* ZnIrCrTi (F-43m): rSCAN density of states within about 0.2 eV of the Fermi energy 0.089 states/eV per atom, spin polarization ratio near the Fermi energy 39.32 %, max. atomic spin moment m_s 2.950 μB
* ordered AgCdIn0.5Ga0.5 (Pm), ε_biax = +2.4% in the (001) plane: HSE06 (remark: doubtful: it relaxed to a cell whose proportions differ from the given one's by over 8%) density of states within about 0.2 eV of the Fermi energy 0.297 states/eV per atom, total energy per atom referenced to zero strain 7.327 meV/atom, mean in-plane stress σ_∥ (positive = tensile) 2.270 GPa
* NiCo4Fe (P6/mmm), using the FeCo4Pt cell parameters: rVV10 density of states within about 0.2 eV of the Fermi energy 0.918 states/eV per atom, spin polarization ratio near the Fermi energy -66.07 %, max. atomic spin moment m_s 2.749 μB, magnetocrystalline anisotropy energy (MAE, easy axis positive) -0.046 meV/atom, magnetocrystalline anisotropy energy density (positive for an easy axis) -0.601 MJ/m³, orbital part of the moment on the most strongly magnetic element 0.074 μB
* VMnSe3 (P21/m), ε_biax = +0.75% in the (001) plane: HSE06 density of states within about 0.2 eV of the Fermi energy 0.102 states/eV per atom, max. atomic spin moment m_s 4.037 μB